DFT results

Compound	Symmetry	Functional	Remark	Energy of formation [eV per atom]
ordered Hg$_{0.5}$Zn$_{0.5}$Se	Pna2$_1$, orthorhombic	MACE-MPA-0 (machine-learned potential)	-	-0.5
Hf$_2$ZrIrN	Cmcm, orthorhombic	r²SCAN+rVV10+SOC	doubtful: it includes the strain energy of another functional's geometry	-1.3
VFe2Pd2Pt4	Cm	DFT (PBEsol)	doubtful	-0.3
YScO4	Cm	TM	doubtful: it includes the strain energy of another functional's geometry	-3.0